Computed values

Calculations on interstitial H in beta-Si3N4 (space group P63/m) (in its lowest form at each charge) with HSE06 (remark: not checked against measurements) yield a hydrostatic strain-induced shift in formation energy for charge state q = +1 at ΔV/V = -1.5%, with EF at the valence band maximum of 49 meV, a hydrostatic strain-induced shift in formation energy for charge state q = +1 at ΔV/V = +1.5%, with EF at the valence band maximum of -50 meV, a ΔE_form (-2% biaxial strain, (001) plane, q = +1, EF at VBM) of 136 meV, a ΔE_form (+2% biaxial strain, (001) plane, q = +1, EF at VBM) of -158 meV, a change in defect formation energy at -1% strain under uniaxial stress along [100] for charge state +1, most favorable orientation, Fermi level at the VBM of 23 meV and a change in defect formation energy at +1% strain under uniaxial stress along [100] for charge state +1, most favorable orientation, Fermi level at the VBM of -20 meV. Calculations on CaCu₂Ge₂ (space group I4/mmm) (cell and coordinates from the r²SCAN meta-GGA) with r2SCAN with spin–orbit coupling yield a ⟨vF⟩ of 9.14 ×10⁵ m/s. With r2SCAN+rVV10, we obtain for one HF molecule in 7 at.% F-doped silica glass (SiOF) modeled as Si₃₆F₈O₆₈ (at the bottleneck of one simulation cell, within a ring of 7 Si and 7 O, centered 2.06 Å from the nearest atom of the unperturbed glass, shortest contact H···O 1.77 Å) (remark: the glass is a bond-switching model) a hop distance over the barrier of 3.7 angstrom, a maximum net displacement of a glass atom in the jump over the barrier of 0.5 angstrom, a hopping barrier for that one jump from its shallower minimum, using coarser settings of 0.13 eV and a single-hop migration barrier from the deeper site (coarser settings) of 0.41 eV. With HSE06 on r2SCAN geometries, we obtain for a Ga atom (bonded to 5 O at 1.84 to 2.01 Å) in amorphous Ga2O3 (defect-free, quenched sample 4) (remark: such values missed their lab check; a learned potential made the glass) a ⁷¹Ga quadrupole coupling C_Q (eQV_zz/h) of -11.0 MHz. Calculations on the gas-phase dissociative electron attachment e⁻ + Pt(PF3)2 → Pt(PF3) + PF3⁻ with ωB97M-V//ωB97X-D3(BJ) (remark: not checked against measurements) yield a reaction threshold energy from thermochemistry at 0 K of 2.17 eV. Calculations on the dipolar dissociation (DD) channel e⁻ + GaF(OH)₂ → [OH]⁻ + [GaF(OH)]⁺ + e⁻ (gas phase) with ωB97M-V//ωB97X-D3(BJ) (remark: not checked against measurements) yield a reaction threshold energy from thermochemistry at 0 K of 11.01 eV. Calculations on a Zn atom (bonded to 4 O at 1.86 to 2.06 Å) in amorphous Ga-Zn oxide (Ga:Zn = 1:5) (defect-free, quenched sample 2) with r2SCAN (remark: such values missed their lab check; a learned potential made the glass) yield a C_Q (e²qQ/h) of ⁶⁷Zn of 26.9 MHz and a quadrupole asymmetry parameter η of 0.39. Calculations on P21/c Hf₀.₅Zr₀.₅O₂ with 6.25% of the cations replaced by Si (coherent with the (111) plane of the polar phase at -1% biaxial strain, in its own most stable orientation, one SQS supercell (Hf₁₅Zr₁₅Si₂O₆₄)) with r2SCAN+rVV10 (remark: the monoclinic phase is strongly distorted) yield a CN_eff(Si) of 4.8, an average bond length of Si of 1.742 angstrom, a CN_eff(Hf) of 6.2, an average bond length of Hf of 2.111 angstrom, a CN_eff(Zr) of 6.2 and an average bond length of Zr of 2.120 angstrom. Calculations on the proton-coupled electron transfer [VOF(OH)(H₂O)₃]⁺ + e⁻ + H⁺ → [VOF(H₂O)₄]⁺ in water with r2SCAN-D4/SMD//B3LYP-D4 with 12 explicit outer waters (remark: the method's mean absolute error on like measurements is 0.30 V) yield a standard reduction potential vs. SHE of 0.67 V. Calculations on the gas-phase dissociative electron attachment e⁻ + SnCl2 → SnCl + Cl⁻ with PBE0-D3(BJ)//ωB97X-D3(BJ) (remark: not checked against measurements) yield a reaction threshold energy from thermochemistry at 0 K of 0.40 eV. With transition-state theory on rev-vdW-DF2//r2SCAN+rVV10, we obtain for the reaction Mo(C6H6)2 → C12H11Mo* + H* (by C-H scission, on the surface's metal atoms) on TiN (100), bare (cell footprint 1.16 nm², gas pressure set to 10 Pa) (remark: this method missed its lab check on sticking probabilities) an Arrhenius activation energy of the reaction from the adsorbed state at 250 °C of 1.07 eV and a log10[k(250 °C)/s⁻¹] for the adsorbed precursor state reacting of 2.1. With LAK on r2SCAN geometries, we obtain for an O atom (bonded to 1 Ga and 2 Zn; 2.76 Å from the defect) at interstitial H (charge -1; as H on metal; nearest metals Ga at 1.6 Å, Zn at 2.1 Å, Ga at 2.6 Å, Zn at 2.7 Å and Ga at 3.1 Å) in amorphous In-Ga-Zn oxide (In:Ga:Zn = 1:1:2) (remark: such values missed their lab check; a learned potential made the glass; usually not the lowest form at this charge) a C_Q(¹⁷O) of 4.00 MHz. With r2SCAN+rVV10, we obtain for perovskite SrZrO3 ((110) film at -2% biaxial strain, space group Pnma) (remark: not checked against measurements) a CN_eff(Zr) of 6, a maximum Zr displacement from the ideal position of 0.00 angstrom and a maximum O displacement from the ideal position of 0.48 angstrom. With r2SCAN+rVV10, we obtain for a shorted capacitor of wurtzite Al0.67Sc0.33N (0001) on Pt(111) and under Al(111) (8 cation planes thick, ordered alloy with zigzag chains of the rarer cation, fcc Pt and fcc Al strained to fit the film, abrupt single-domain model) (remark: not checked against measurements; an electrode reconstructed; such voltages were far off in lab checks, mostly with the wrong sign) a (φn^top − φn^bottom)/e at zero displacement field of -0.93 V. With r2SCAN+rVV10, we obtain for an unsupported 8-cation-layer (101) slab cleaved from ferroelectric o-HfO₂ (Pca21) (polar axis [001], H₂O-covered surfaces (5 H₂O/36 Å² each)) (remark: not checked against measurements; it may have no barrier to the lower form; only metastable) a ⟨d_bond⟩ in cation layer 1 from the P+ face of 2.113 angstrom, a ⟨d_bond⟩ in cation layer 2 from the P+ face of 2.118 angstrom, a ⟨d_bond⟩ in cation layer 3 from the P+ face of 2.126 angstrom, a ⟨d_bond⟩ in cation layer 4 from the P+ face of 2.117 angstrom, a ⟨d_bond⟩ in cation layer 5 from the P+ face of 2.121 angstrom and a ⟨d_bond⟩ in cation layer 6 from the P+ face of 2.117 angstrom. Calculations on the gas-phase dissociative electron attachment e⁻ + YBr → Y + Br⁻ with CCSD(T)//ωB97X-D3(BJ) (remark: not checked against measurements; an atom's spin-orbit lowering may be too small) yield a reaction threshold energy from thermochemistry at 0 K of 1.32 eV.